Task: estimate the PBEsol result for a substitutional thallium impurity (Tl_Si) in diamond cubic Si (defect charge of -1).
Answer: d(Tl–Si) for the 4 closest Si atoms 2.51 Å and harmonic thallium–silicon stretch constant for the 4 closest silicon atoms 7.0 eV/Å²